DFT results

a (110)-oriented Hf2Au3Cu surface in P4mm (4.9 Å thick) was studied in PBEsol, where its theoretical VBM–CBM gap equals 0.0 eV. a (100)-oriented RhPd3 surface in I4/mmm (7.7 Å thick) was studied in HSE12s, where its theoretical VBM–CBM gap equals 0.0 eV. Within r²SCAN, a (110)-oriented Sc4AgZn surface in P4/mmm (9.2 Å thick) is found to have a theoretical VBM–CBM gap of 0.0 eV. Within HSE06, a (10-10)-oriented SrPt2Ge surface in P6_3/mmc (3.8 Å thick) is found to have a theoretical VBM–CBM gap of 0.0 eV. a (110)-oriented RuCo2Ni2Al5 surface in P4mm (8.2 Å thick) was studied in HSE12s, where its theoretical VBM–CBM gap equals 0.0 eV. Within HSE06, polonium dioxide (PoO2) in Fm-3m is found to have a theoretical VBM–CBM gap of 2.6 eV. Within HSE06, the (100) surface of LaIr2SnSb in P4/nmm (6.6 Å film) is found to have a theoretical VBM–CBM gap of 0.0 eV. Within optB88-vdW, a (10-10)-oriented Y3Sb2S surface in P-3m1 (14.4 Å thick) is found to have a theoretical VBM–CBM gap of 0.0 eV. Within PBEsol, a (10-10)-oriented Ti2InN MAX phase surface (7.9 Å thick) is found to have a theoretical VBM–CBM gap of 0.0 eV. In experiments on bulk Ti2InN (Cr2AlC type, P63/mmc), the band gap is 0 eV (a metal, no gap). Within LDA, a 2D sheet of WSnS4 in Cm (3 ML) is found to have a theoretical VBM–CBM gap of 0.0 eV. LaScVAsO8 in I-4m2 was studied in PBEsol+U, where its theoretical VBM–CBM gap equals 3.3 eV. Within r²SCAN+rVV10, CdNiF4 in Cmmm is found to have a theoretical VBM–CBM gap of 2.7 eV. Within HSE06, the (100) surface of Sr2CdAs2 in Cmc21 (8.8 Å film) is found to have a theoretical VBM–CBM gap of 0.9 eV. Within HISS, a (010)-oriented alpha-hafnium diantimonide surface (11.2 Å thick) is found to have a theoretical VBM–CBM gap of 0.0 eV. Ba4Cd2As3P in Cm was studied in HSE06, where its theoretical VBM–CBM gap equals 1.4 eV. Within HSE06, a (11-20)-oriented La2Pd2SiAs surface in P-6m2 (10.7 Å thick) is found to have a theoretical VBM–CBM gap of 0.0 eV. Within r²SCAN, MgTiTa in P4/nmm is found to have a theoretical VBM–CBM gap of 0.0 eV. vanadium (V) in Fd-3m was studied in HSE06, where its theoretical VBM–CBM gap equals 0.0 eV. As measured, V (phase not stated) has a band gap of 0 eV (metallic, no gap). Within HSE06, NbVO5 in P4/nmm is found to have a theoretical VBM–CBM gap of 3.1 eV. Within vdW-DF3-opt2, TaVP2O10 in P4mm is found to have a theoretical VBM–CBM gap of 1.4 eV. Within HISS, a (010) slab of Ba4Ag2N (roughly 12 angstroms thick, using the ordered phase's crystallographic axes) is found to have a theoretical VBM–CBM gap of 0.0 eV. Ca3Zn2Ge4 in C2/m was studied in HSEsol, where its theoretical VBM–CBM gap equals 0.0 eV. Within HISS, a (110)-oriented Hf3Zr2C5 surface in I4/mmm (9.3 Å thick) is found to have a theoretical VBM–CBM gap of 0.0 eV. a (010)-oriented Sc5SbSe4 surface in Immm (9.7 Å thick) was studied in PBEsol, where its theoretical VBM–CBM gap equals 0.0 eV.